First-principles data

1. InGaZnO4 in No. 10, Ga-site Hg, cation-ordered structure, total magnetic moment 0 μB for q = +1 and 1 μB for q = 0: DD-r2SCAN (remark: a lower electronic state was found; such values missed their lab check) relaxation energy (charge +1, from the geometry of charge 0) 0.75 eV, Huang Rhys factor (charge +1, from the geometry of charge 0) 16, effective phonon energy (charge +1, along the +1/0 configuration coordinate) 41 meV, relaxation energy (charge 0, from the geometry of charge +1) 0.88 eV, Huang Rhys factor (charge 0, from the geometry of charge +1) 19, effective phonon energy (charge 0, along the +1/0 configuration coordinate) 40 meV
2. reaction Ru(tmm)(CO)2* → Ru(tmm)(CO)* + CO* on Ru(10-15), tmm: trimethylenemethane: harmonic transition-state theory on RPBE//rev-vdW-DF2 log10 of the forward rate constant in s⁻¹ (200 °C) 13.0, log10 of the forward rate constant in s⁻¹ (300 °C) 13.1, log10 of the forward rate constant in s⁻¹ (400 °C) 13.1, log10 of the backward rate constant in s⁻¹ (300 °C, per site at unit coverages) 10.1
3. HfO2:Ce (12.5 cat%) in the monoclinic P21/c phase, relaxed lattice parameters and positions (zero stress), one Hf28Ce4O64 SQS, no configurational averaging: GGA-PBEsol (remark: not checked against measurements) energy relative to the polar Pca21 phase -32.0 meV per formula unit
4. Si dangling bond (backed by two Ge and one Si) with As in place of the Si near the interface of HfO2/SiO2 on Si0.75Ge0.25(001) strained to Si, Si0.75Ge0.25 side of interface 4, the lower (001) face of Si0.75Ge0.25 against SiO2, 0.6 Å in: HISS (remark: one site in one model; not checked against measurements) passivation reaction energy (negative if exothermic) exchanging atoms with grey As and Si (Fermi level at mid-gap of Si0.75Ge0.25) -1.58 eV
5. α-cristobalite SiO2 (101) with silanol number αOH = 4.9 nm⁻² (single silanols), O atom (in Cl3H2HfO3Sn; bonded to H, Sn and Hf) of the adsorbed product of the step Sn-O-H* + HfCl4 → Sn-O-HfCl3* + HCl (earlier: SnCl4 binds at O-H and loses Cl as HCl, then H2O replaces the grafted group's Cl with OH, releasing HCl (three times)), 0.61 nm⁻² coverage: HSE06 ΔSCF on r2SCAN+rVV10 geometries (remark: its lab check passed, but had no case like this; the product may have lower forms) core-level O 1s binding energy (from the vacuum level of the adsorbate-free surface, calibrated to one measured line) 538.54 eV, core-level O 1s binding-energy shift (relative to the substrate's own line) 0.59 eV
6. SiH3(NMe2) adsorbed on amorphous HfO2 with 6.7 OH per nm², coverage 0.84 per nm², intact: ωB97M-V//r2SCAN+rVV10 (remark: not checked against measurements; one small patch, and a learned potential made the glass) adsorption energy (negative if bound) -1.17 eV
7. cyclic adsorbate cyclo[CCCHCH(O)CHCH] on a Mo(110) slab: RPBE//rev-vdW-DF2 (remark: the same calculation in rev-vdW-DF2 missed its lab check; some starts fell apart, so it may be short-lived) formation energy (against H2O(g), CH4(g) and H2(g)) 7.31 eV
8. SiH2(NMe2)2 adsorbed on bare Ge(100), with buckled dimers (p(2×2)), intact molecule, surface coverage 0.78 nm^-2: RPBE-D3//r2SCAN+rVV10 (remark: the same calculation in r2SCAN+rVV10 missed its lab check) adsorption energy (negative if bound) -0.96 eV
9. Al3Zr in I4/mmm, W on Al's site, the 4e Al site, D023 structure: RPBE (remark: not checked against measurements) formation energy relative to that of W's most stable site (extreme Al-rich limit, where a native defect costs no energy) 2.16 eV, formation energy relative to that of W's most stable site (extreme Zr-rich limit, where a native defect costs no energy) 0.00 eV, formation energy relative to that of W's most stable site (chemical potentials midway between their two extremes) 0.53 eV
10. Ca/Si co-substituted wurtzite GaN with cation-site fractions of 25% Ca and 25% Si, relaxed lattice parameters and positions (zero stress), one Ga24Ca12Si12N48 SQS, no configurational averaging: r²SCAN (remark: not checked against measurements) static permittivity perpendicular to c (at fixed strain) 11.11, static permittivity along c (at fixed strain) 12.01
11. Si(111) with one H on each top Si atom, etch step (*Si)SiF3 + HF(g) + NH3(g) → *SiH + NH3(g) + SiF4(g) (HF breaking the last Si-Si back bond, with NH3 as the proton's relay; once the site has reacted with 2 HF), 1.15 nm^2 surface supercell: r2SCAN+rVV10 length of the new Si-H bond in the product 1.47 Å
12. bond scission of adsorbed OCHCHCO that gives OCCHCO* and H* on cobalt (0001): optB88-vdW//rev-vdW-DF2 (remark: not checked against measurements) reaction energy (each species adsorbed separately) -0.18 eV
13. aniline adsorbed on fluorinated α-Al2O3(0001), with 15.3 bridging F per nm², intact molecule, surface coverage 0.73 nm^-2: r2SCAN+rVV10 shortest nonbonded distance from adsorbate N to surface Al 3.39 Å
14. amorphous ternary oxide containing indium and zinc in a mole ratio of 1 to 1, O atom (neighbours Zn at 1.93 Å (which has 4 O), Zn at 1.98 Å (3 O), In at 2.18 Å (5 O), In at 2.44 Å (5 O); 2.83 Å from the defect) at an O vacancy holding two H (charge 0; as two H on metals; the missing O was bonded to 2 In and 1 Zn; nearest metals Zn at 1.9 Å, In at 2.0 Å, In at 2.1 Å, In at 3.1 Å and In at 3.4 Å): LAK on r2SCAN geometries (remark: such values missed their lab check; a learned potential made the glass; includes a lasting rearrangement of the glass) quadrupole coupling C_Q of ¹⁷O 1.91 MHz, field-gradient asymmetry η 0.63